Simulation summary

r2SCAN run on monoclinic Mo₃ZrC₂N₂ (space group C2/m), neutral antisite carbon on the nitrogen sublattice (C_N), simulation box of 32 atoms finished: mean outward shift of the defect site's first shell of neighbours = -0.011 Å, largest shift of a host atom = 0.054 Å
r2SCAN run on orthorhombic Al₆CuPt₂ (space group Immm), neutral antisite aluminum on the copper sublattice (Al_Cu), simulation box of 36 atoms finished: mean outward shift of the defect site's first shell of neighbours = 0.121 Å, largest shift of a host atom = 0.122 Å